Computed values

Q: What does AM05 give for the neutral V_{Zr} defect in rhombohedral ZrNb3C4 in No. 166 (32-atom cell, chemical potentials of the pure elements) (remark: doubtful: it includes the strain energy of another functional's geometry)?
A: The formation enthalpy is 7.12 eV.

Q: What does DFT-PBEsol give for hexagonal Ca6NiSb2 in No. 189?
A: The elastic stiffness constant C33 is 63.61 GPa, the elastic stiffness constant C44 is 23.27 GPa, the isotropic Poisson ratio (VRH) is 0.259, the longitudinal wave speed cL in a polycrystal is 4.410 km s⁻¹, the transverse acoustic velocity vT in polycrystalline form is 2.516 km s⁻¹ and the Debye temperature from elastic constants is 272.2 K.

Q: What does DFT-HSE06 give for the neutral Ti_{Nb} defect (site 2 of 2) in tetragonal TiNb in No. 139 (32-atom host supercell, Ti-rich regime) (remark: doubtful: it includes the strain energy of another functional's geometry)?
A: The formation enthalpy is 0.02 eV.

Task: estimate the DFT-r2SCAN result for the Cd_{In} defect (site 3 of 5) in triclinic In5Al2P7 in No. 1 (substituted fraction x = 1/10).
Answer: a 4.047 Å, lattice constant b 7.078 Å, lattice parameter c 12.34 Å, mean distance between the dopant and its 4 nearest neighbours 2.552 Å and volume change per atom -0.187 %

Task: estimate the MS-B86bl result for a tetragonal ZrNb2N(101) slab in No. 129 (film 9.4 angstroms in thickness).
Answer: near-Fermi-level density of states (DOS, window half-width ≈ 0.2 eV) 0.839 states/eV per atom

Task: estimate the DFT-HSE06 result for orthorhombic Ta3Pt5 in No. 65.
Answer: mean atomic volume 15.9 A^3/atom

Q: What does DFT-r2SCAN give for a tetragonal Ca3Mg2Al(110) slab in No. 123 (film 8.1 angstroms in thickness)?
A: The near-Fermi-level density of states (DOS, window half-width ≈ 0.2 eV) is 0.807 states/eV per atom.

Q: What does rVV10 give for monoclinic Ga2TeS in No. 12?
A: The mean atomic volume is 27.6 A^3/atom.

Task: estimate the r2SCAN+SOC result for the In_{Ag} defect in elemental silver (substituted fraction x = 1/27) (remark: doubtful).
Answer: near-Fermi-level density of states (DOS, window half-width ≈ 0.4 eV) 0.305 states/eV per atom

Q: What does vdW-DF-cx give for the W_{Mn} defect in triclinic Ta2MnSe4 in No. 2 (substituted fraction x = 1/4)?
A: The near-Fermi-level density of states (DOS, window half-width ≈ 0.4 eV) is 0.417 states/eV per atom, the spin polarization near the Fermi level is -0.85 %, the total magnetic moment per cell is 3.396 μ_B and the max. atomic spin moment ms is 4.012 μ_B.

Task: estimate the DFT-r2SCAN result for the (010) surface of La6GeSe5 in C2/m (19.3 Å film).
Answer: ⟨dNN⟩ 3.016 Å, film thickness measured between the outermost atomic centers 17.42 Å and minimum interatomic distance 2.901 Å

Task: estimate the DFT (LDA) result for the Mg_{Sc} defect (site 2 of 3) in monoclinic Y2Sc3AlN6 in No. 5 (substituted fraction x = 1/12).
Answer: computed largest energy gap near the Fermi level 0.507 eV and computed energy separation between the highest filled and lowest empty states 0.000 eV

Task: estimate the PET-MAD-S 1.6 (machine-learned potential) result for a rhombohedral LiF2H(10-10) slab in No. 166 (film 4.3 angstroms in thickness).
Answer: specific surface energy 0.67 J/m²

Task: estimate the DFT-r2SCAN result for the (110) surface of TaZn8 in I4/mmm (11.6 Å film).
Answer: ⟨dNN⟩ 2.654 Å, film thickness measured between the outermost atomic centers 9.833 Å and minimum interatomic distance 2.613 Å

Task: estimate the HSEsol result for a 2D sheet of trigonal LaTlI in No. 164 (2 layers thick).
Answer: ionization energy 4.24 eV

Task: estimate the DFT-PBEsol result for an orthorhombic Nb2CuSi2(100) slab in No. 71 (film 5.5 angstroms in thickness).
Answer: E_vac − EF 4.45 eV

Q: What does DFT (LDA) give for a neutral Cd vacancy (site 1 of 4) in Cd4SeTe3 in Pc (32-atom cell, from the pure elements) (remark: doubtful: it includes the strain energy of another functional's geometry)?
A: The formation enthalpy is 2.71 eV.

Q: What does DFT-r2SCAN give for the Zr_{Hf} defect in tetragonal HfRuPdGa in No. 119 (substituted fraction x = 1/8)?
A: The a is 4.229 Å, the lattice parameter c is 6.986 Å, the mean distance between the dopant and its 12 nearest neighbours is 2.834 Å and the volume change per atom is 0.186 %.

Task: estimate the SG4 result for Mg substituting for In (next to 2 As and 2 P) in In5P2As2Sb in Cm (1 in 15) (remark: doubtful: it includes the strain energy of another functional's geometry).
Answer: substitution energy E_sub -0.15 eV

Task: estimate the DFT-HSE06 result for the neutral V_{Sn} defect in monoclinic Cd2Sn2PSb3 in No. 5 (32-atom cell, chemical potentials of the pure elements) (remark: doubtful: it includes the strain energy of another functional's geometry).
Answer: formation enthalpy 1.06 eV

Q: What does DFT-HSE06 give for the (010) surface of Ag2SiTe3 in Cc (6.6 Å film)?
A: The computed Eg (direct) is 1.253 eV.

Task: estimate the rVV10 result for a 2D sheet of rhombohedral HfSnPtSe6 in No. 146 (1 ML).
Answer: ΔHf -0.49 eV per atom

Task: estimate the r2SCAN+SOC result for the neutral V_{Pd} defect in cubic TaPdCu4 in No. 216 (calculated in a cell of 24 atoms).
Answer: near-Fermi-level density of states (DOS, window half-width ≈ 0.4 eV) 0.479 states/eV per atom

Q: What does TM give for the neutral As_{i} defect in Th3P4-type Pa3As4 (calculated in a cell of 28 atoms)?
A: The near-Fermi-level density of states (DOS, window half-width ≈ 0.4 eV) is 1.399 states/eV per atom.